First-principles data

Crystal	System	Theory	Remark	Result
two-atom system of uncharged Ag and Pb in free space	lowest electronic state found, spin-unrestricted	scalar-relativistic r2SCAN	-	net number of unpaired spins (0.4 Å apart) 1; net number of unpaired spins (0.45 Å apart) 1; net number of unpaired spins (0.5 Å apart) 1; net number of unpaired spins (0.7 Å apart) 1; net number of unpaired spins (0.8 Å apart) 1; net number of unpaired spins (0.9 Å apart) 1
Pca2₁ ZrO2 with 6.25% Ti on the cation sites	(001) film at -1% biaxial strain, one quasi-random Zr30Ti2O64 cell, uniform polarization reversal with oxygen crossing the cation planes, through Pbcm	r2SCAN+rVV10	this method missed its lab check; real films switch at far lower fields	intrinsic coercive field from the path's steepest slope (forward) 12.7 MV/cm; intrinsic coercive field from the path's steepest slope (backward) 12.8 MV/cm